Formula; Case; Method; Remark; Result
α-cristobalite SiO2(101) at a single-silanol coverage of 4.9 groups/nm²; etch step (*CH2)SiF(CH3)2 + HCl(g) → *CH3 + SiClF(CH3)2(g) (HCl breaking the last Si-C back bond), 1.63 nm² cell; r2SCAN+rVV10; not checked against measurements; "adsorption energy of the pre-reaction complex (negative if exothermic) -0.40 eV; reaction energy from separated reactants to separated products -0.66 eV; reaction energy from separated reactants to adsorbed products -1.09 eV; desorption energy E_des of the volatile product 0.42 eV"
Br-Ge(100) surface (2×1, 1 Br on each dimer atom); etch step (*Ge)2(*GeBr)GeBr + F2(g) → (*Ge)2GeBrF + *GeBrF (F2 breaking the Ge-Ge dimer bond), 1.28 nm² cell; RPBE//r2SCAN+rVV10; not checked against measurements; "adsorption energy of the pre-reaction complex (negative if exothermic) -0.01 eV; energy of reaction (infinitely separated reactants to product) -4.28 eV; energy change on forming the product from the separated reactants at the most favourable site identified -5.13 eV"